Simulation summary

Compound; Space group; System; Functional; Remark; Result
RuRh5Al6; Immm; Sn substituting for Al (next to 6 Rh and 2 Ru), 1 in 12; HSE; doubtful; D(E) averaged from about 0.4 eV below to about 0.4 eV above EF 0.166 states/eV per atom
(11-20)-oriented Pb2SnS2Te surface; P-3m1; 8.5 Å thick film; DFT-LDA; doubtful: it includes the strain energy of another functional's geometry; surface energy σ 0.4 J/m2
Rb2RhCo2S4; Fmmm; (110) surface, 4.9 Å film; HSE; -; electron affinity 2.1 eV
CuIrGeS4; Imma; silicon-for-germanium substitution (Si_Ge), 1 out of 4; r²SCAN; -; substitutional energy -0.9 eV